First-principles data

Q: What does B3LYP-D4/C-PCM give for the second intermediate in the aqueous cleavage of the Si-Ge bond of Si(GeH3)F2-GeH3 (a cluster model of SiGe) by F⁻ (3 further explicit waters, etchant at 1 mol/L, associative path; at this point: with the bond broken and a new group on the center)?
A: The interatomic distance r(Si-Ge) for the bond to the departing group is 4.267 Å.

Q: What does B3LYP-D4/C-PCM give for the first transition state in the aqueous cleavage of the Si-Ge bond of Si(OSiH3)3-GeH3 (a cluster model of SiGe under its native oxide) by HF (3 further explicit waters, etchant at 1 mol/L, associative path; at this point: Si-F forms and H transfer)?
A: The interatomic distance r(Si-Ge) for the bond to the departing group is 2.378 Å, the imaginary frequency magnitude is 107 cm⁻¹, the bond-forming Si–F distance is 2.070 Å and the angle between the forming bond and the leaving-group bond is 80 °.

Q: What does B3LYP-D4/C-PCM give for the second transition state in the aqueous oxidation of the Si-Ge bond of SiH(SiH3)2-GeH3 (a cluster model of SiGe) by HO2⁻ (3 further explicit waters, etchant at 1 mol/L, multistep oxidation; at this point: Ge-O forms, Si-Ge breaks, O-O breaks and H transfer)?
A: The interatomic distance r(Si-Ge) for the bond to the departing group is 2.585 Å and the imaginary frequency magnitude is 290 cm⁻¹.

Q: What does B3LYP-D4/C-PCM give for the second transition state in the aqueous cleavage of the Si-Ge bond of Si(GeH3)(OH)2-GeH3 (a cluster model of SiGe) by water (helped by F⁻) (3 further explicit waters, etchant at 1 mol/L, direct path with no adduct; at this point: H transfer)?
A: The interatomic distance r(Si-Ge) for the bond to the departing group is 4.421 Å and the imaginary frequency magnitude is 932 cm⁻¹.

Task: estimate the B3LYP-D4/C-PCM result for the third transition state in the aqueous cleavage of the Si-Ge bond of Si(GeH3)(OH)2-GeH3 (a cluster model of SiGe) by OH⁻ with N(CH3)4⁺ (3 further explicit waters, etchant at 1 mol/L, its parts already together, associative path; at this point: H transfer).
Answer: interatomic distance r(Si-Ge) for the bond to the departing group 4.167 Å and imaginary frequency magnitude 1422 cm⁻¹

Task: estimate the B3LYP-D4/C-PCM result for the first intermediate in the aqueous cleavage of the Si-Ge bond of Si(GeH3)F2-GeH3 (a cluster model of SiGe) by water (3 further explicit waters, in pure water, associative path; at this point: adduct).
Answer: interatomic distance r(Si-Ge) for the bond to the departing group 2.401 Å, d(Si–O) of the new bond 1.715 Å and angle subtended at the central atom by the added group and the leaving group 119 °

Task: estimate the B3LYP-D4/C-PCM result for the first intermediate for Si-Ge bond breaking with aqueous HF<sub>2</sub>⁻ as the etching species (SiGe represented by the SiH(GeH<sub>3</sub>)<sub>2</sub>-GeH<sub>3</sub> cluster) (3 further explicit waters, etchant at 1 mol/L, associative path; at this point: adduct).
Answer: interatomic distance r(Si-Ge) for the bond to the departing group 2.394 Å, d(Si–F) of the new bond 1.868 Å and angle subtended at the central atom by the added group and the leaving group 92 °

Task: estimate the ωB97X-D3(BJ) result for gaseous Si(GeH3)(OMe)3 (name: (germyl)trimethoxysilane).
Answer: Si–Ge distance 2.359 Å, length of the shortest bond between central Si and ligand O 1.632 Å, longest center-to-ligand Si–O distance 1.643 Å, Ge-Si-O bond angle (min.) 106 °, largest angle subtended at Si by Ge and O 113 ° and narrowest O–Si–O angle 106 °

Task: estimate the B3LYP-D4/C-PCM result for the second intermediate in the aqueous cleavage of the Si-Ge bond of SiH3-GeH3 (a cluster model of SiGe) by OH⁻ (3 further explicit waters, etchant at 1 mol/L, associative path; at this point: with the bond broken and a new group on the center).
Answer: interatomic distance r(Si-Ge) for the bond to the departing group 4.169 Å, d(Si–O) of the new bond 1.656 Å and angle subtended at the central atom by the added group and the leaving group 77 °

Q: What does B3LYP-D4/C-PCM give for the first intermediate in the aqueous cleavage of the Si-Ge bond of SiH2(GeH3)-GeH3 (a cluster model of SiGe) by water (helped by ethylenediamine) (3 further explicit waters, etchant at 1 mol/L, associative path; at this point: adduct)?
A: The interatomic distance r(Si-Ge) for the bond to the departing group is 2.821 Å, the d(Si–O) of the new bond is 1.781 Å and the angle subtended at the central atom by the added group and the leaving group is 171 °.

Task: estimate the B3LYP-D4/C-PCM result for the third intermediate in the aqueous cleavage of the Si-Ge bond of SiH2F-GeH3 (a cluster model of SiGe) by HF2⁻ (3 further explicit waters, etchant at 1 mol/L, associative path; at this point: with the bond broken and a new group on the center).
Answer: interatomic distance r(Si-Ge) for the bond to the departing group 4.767 Å

Q: What does B3LYP-D4/C-PCM give for the first transition state in the aqueous oxidation of the Si-Ge bond of SiH-Ge at a corner of a ten-atom cage cut from silicon and capped with H, as on a (111) face, with Si elsewhere (a cluster model of SiGe) by HO2⁻ (3 further explicit waters, etchant at 1 mol/L, multistep oxidation; at this point: Si-O forms)?
A: The interatomic distance r(Si-Ge) for the bond to the departing group is 2.391 Å, the imaginary frequency magnitude is 86 cm⁻¹, the bond-forming Si–O distance is 2.469 Å and the angle between the forming bond and the leaving-group bond is 84 °.

Q: What does B3LYP-D4/C-PCM give for the intermediate in the aqueous cleavage of the Si-Ge bond of SiH2(GeH3)-GeH3 (a cluster model of SiGe) by water (helped by HF) (3 further explicit waters, etchant at 1 mol/L, direct path with no adduct; at this point: with the bond broken and a new group on the center)?
A: The interatomic distance r(Si-Ge) for the bond to the departing group is 4.207 Å, the d(Si–O) of the new bond is 1.689 Å and the angle subtended at the central atom by the added group and the leaving group is 44 °.

Q: What does B3LYP-D4/C-PCM give for the SiH(GeH<sub>3</sub>)F-GeH<sub>3</sub> cluster model of SiGe at the second transition state of silicon–germanium bond scission by OH⁻ in aqueous medium (3 further explicit waters, etchant at 1 mol/L, associative path; at this point: Si-Ge breaks)?
A: The interatomic distance r(Si-Ge) for the bond to the departing group is 3.019 Å and the imaginary frequency magnitude is 57 cm⁻¹.

Task: estimate the B3LYP-D4/C-PCM result for the fourth transition state in the aqueous cleavage of the Si-Ge bond of Si(OSiH3)3-GeH3 (a cluster model of SiGe under its native oxide) by F⁻ (3 further explicit waters, etchant at 1 mol/L, associative path; at this point: H transfer).
Answer: interatomic distance r(Si-Ge) for the bond to the departing group 4.137 Å and imaginary frequency magnitude 1120 cm⁻¹

Task: estimate the B3LYP-D4/C-PCM result for the transition state of the first step in aqueous-phase Si-Ge cleavage of the SiGe model compound Si(SiH<sub>3</sub>)<sub>2</sub>(OH)-GeH<sub>3</sub> by H2O (3 further explicit waters, in pure water, direct path with no adduct; at this point: Si-O forms, Si-Ge breaks and H transfer).
Answer: interatomic distance r(Si-Ge) for the bond to the departing group 2.661 Å, imaginary frequency magnitude 366 cm⁻¹, bond-forming Si–O distance 1.855 Å and angle between the forming bond and the leaving-group bond 177 °

Task: estimate the B3LYP-D4/C-PCM result for the second intermediate in the aqueous cleavage of the Si-Ge bond of SiH(GeH3)2-GeH3 (a cluster model of SiGe) by water (3 further explicit waters, in pure water, associative path; at this point: with the bond broken and a new group on the center).
Answer: interatomic distance r(Si-Ge) for the bond to the departing group 4.253 Å, d(Si–O) of the new bond 1.680 Å and angle subtended at the central atom by the added group and the leaving group 44 °

Q: What does B3LYP-D4/C-PCM give for the second intermediate in the aqueous cleavage of the Si-Ge bond of SiH2(OH)-Ge(SiH3)3 (a cluster model of SiGe) by water (3 further explicit waters, in pure water, associative path; at this point: with the bond broken and a new group on the center)?
A: The interatomic distance r(Si-Ge) for the bond to the departing group is 4.213 Å.

Q: What does B3LYP-D4/C-PCM give for the first transition state in the aqueous cleavage of the Si-Ge bond of Si(OSiH3)(GeH3)2-GeH3 (a cluster model of SiGe under its native oxide) by F⁻ (3 further explicit waters, etchant at 1 mol/L, associative path; at this point: Si-F forms)?
A: The interatomic distance r(Si-Ge) for the bond to the departing group is 2.386 Å, the imaginary frequency magnitude is 89 cm⁻¹, the bond-forming Si–F distance is 2.363 Å and the angle between the forming bond and the leaving-group bond is 75 °.

Q: What does B3LYP-D4/C-PCM give for the SiGe model cluster SiH<sub>2</sub>(GeH<sub>3</sub>)-GeH<sub>3</sub> at the second transition state of its silicon–germanium bond scission by HCl in aqueous medium (3 further explicit waters, etchant at 1 mol/L, its parts already together, direct path with no adduct; at this point: H transfer)?
A: The interatomic distance r(Si-Ge) for the bond to the departing group is 3.793 Å and the imaginary frequency magnitude is 299 cm⁻¹.

Task: estimate the B3LYP-D4/C-PCM result for the first transition state in the aqueous cleavage of the Si-Ge bond of Si(OSiH3)3-GeH3 (a cluster model of SiGe under its native oxide) by OH⁻ (3 further explicit waters, etchant at 1 mol/L, associative path; at this point: Si-O forms).
Answer: interatomic distance r(Si-Ge) for the bond to the departing group 2.368 Å, imaginary frequency magnitude 78 cm⁻¹, bond-forming Si–O distance 2.573 Å and angle between the forming bond and the leaving-group bond 76 °

Q: What does B3LYP-D4/C-PCM give for the intermediate in the aqueous oxidation of the Si-Ge bond of SiH3-GeH3 (a cluster model of SiGe) by H2O2 (3 further explicit waters, etchant at 1 mol/L, multistep oxidation; at this point: adduct)?
A: The interatomic distance r(Si-Ge) for the bond to the departing group is 2.408 Å, the d(Si–O) of the new bond is 2.046 Å and the angle subtended at the central atom by the added group and the leaving group is 84 °.

Task: estimate the B3LYP-D4/C-PCM result for the intermediate in the aqueous oxidation of the Si-Ge bond of Si(GeH3)3-GeH3 (a cluster model of SiGe) by HO2⁻ (3 further explicit waters, etchant at 1 mol/L, multistep oxidation; at this point: adduct).
Answer: interatomic distance r(Si-Ge) for the bond to the departing group 2.407 Å, d(Si–O) of the new bond 1.901 Å and angle subtended at the central atom by the added group and the leaving group 86 °

Q: What does ωB97X-D3(BJ) give for gaseous Si(GeH3)(OMe)3⁺ (doublet, cation of: (germyl)trimethoxysilane)?
A: The Si–Ge distance is 2.624 Å, the center-to-ligand Si-O separation is 1.589 Å, the germanium–silicon–oxygen angle is 100 ° and the ∠O–Si–O is 117 °.

Task: estimate the B3LYP-D4/C-PCM result for the third activated complex of the reaction in which an aqueous NH<sub>2</sub>O⁻ ion breaks the silicon–germanium bond of the SiGe model compound SiH<sub>2</sub>(GeH<sub>3</sub>)-GeH<sub>3</sub> (3 further explicit waters, etchant at 1 mol/L, associative path; at this point: Si-O forms and H transfer).
Answer: interatomic distance r(Si-Ge) for the bond to the departing group 4.174 Å, imaginary frequency magnitude 1348 cm⁻¹, bond-forming Si–O distance 1.946 Å and angle between the forming bond and the leaving-group bond 44 °

Task: estimate the B3LYP-D4/C-PCM result for the third transition state in the aqueous cleavage of the Si-Ge bond of Si(GeH3)2(OH)-GeH3 (a cluster model of SiGe) by HF (3 further explicit waters, etchant at 1 mol/L, associative path; at this point: 2 H transfers).
Answer: interatomic distance r(Si-Ge) for the bond to the departing group 4.176 Å and imaginary frequency magnitude 1121 cm⁻¹

Task: estimate the B3LYP-D4/C-PCM result for the second transition state in the aqueous oxidation of the Si-Ge bond of Si(GeH3)(OH)2-GeH3 (a cluster model of SiGe) by H2O2 with H3O⁺ (3 further explicit waters, etchant at 1 mol/L, its parts already together, multistep oxidation; at this point: Ge-O forms, Si-Ge breaks, O-O breaks and H transfer).
Answer: interatomic distance r(Si-Ge) for the bond to the departing group 2.511 Å and imaginary frequency magnitude 390 cm⁻¹

Q: What does B3LYP-D4/C-PCM give for the first saddle point on the reaction path for Si–Ge bond breaking by water with NH<sub>3</sub> assistance in the water-solvated SiGe model cluster SiH<sub>2</sub>(GeH<sub>3</sub>)-GeH<sub>3</sub> (3 further explicit waters, etchant at 1 mol/L, direct path with no adduct; at this point: Si-O forms, Si-Ge breaks and H transfer)?
A: The interatomic distance r(Si-Ge) for the bond to the departing group is 2.559 Å, the imaginary frequency magnitude is 779 cm⁻¹, the bond-forming Si–O distance is 1.946 Å and the angle between the forming bond and the leaving-group bond is 178 °.

Task: estimate the B3LYP-D4/C-PCM result for transition state 2 for aqueous-phase rupture of the Si–Ge bond by F⁻ in a Si(GeH<sub>3</sub>)<sub>2</sub>F-GeH<sub>3</sub> cluster representing SiGe (3 further explicit waters, etchant at 1 mol/L, associative path; at this point: Si-Ge breaks).
Answer: interatomic distance r(Si-Ge) for the bond to the departing group 3.134 Å and imaginary frequency magnitude 82 cm⁻¹

Q: What does B3LYP-D4/C-PCM give for the second transition state for HF-assisted hydrolysis of the Si–Ge bond in the SiGe cluster model SiH<sub>2</sub>(GeH<sub>3</sub>)-GeH<sub>3</sub> in aqueous solution (3 further explicit waters, etchant at 1 mol/L, direct path with no adduct; at this point: 4 H transfers)?
A: The interatomic distance r(Si-Ge) for the bond to the departing group is 4.131 Å and the imaginary frequency magnitude is 1022 cm⁻¹.

Q: What does B3LYP-D4/C-PCM give for the transition state in the aqueous oxidation of the Si-Ge bond of SiH(SiH3)2-GeH3 (a cluster model of SiGe) by peracetic acid (3 further explicit waters, etchant at 1 mol/L, one-step oxidation; at this point: Si-O forms, Ge-O forms, Si-Ge breaks, O-O breaks and 2 H transfers)?
A: The interatomic distance r(Si-Ge) for the bond to the departing group is 2.484 Å, the imaginary frequency magnitude is 508 cm⁻¹, the bond-forming Si–O distance is 1.839 Å and the angle between the forming bond and the leaving-group bond is 74 °.

Q: What does B3LYP-D4/C-PCM give for the intermediate in the aqueous oxidation of the Si-Ge bond of Si(GeH3)2(OH)-GeH3 (a cluster model of SiGe) by peracetic acid (3 further explicit waters, etchant at 1 mol/L, multistep oxidation; at this point: adduct)?
A: The interatomic distance r(Si-Ge) for the bond to the departing group is 2.431 Å.